{"compound": "single-layer GeSe with the SnS-type structure", "system": "-1% in-plane biaxial strain, relaxed starting from a polar phase", "method": "r²SCAN+rVV10", "remark": "not checked against measurements; the polarization's branch is taken from another method", "2D in-plane polarisation [pC/m]": 499, "cation effective charge over the full polar displacement [e]": 4.9}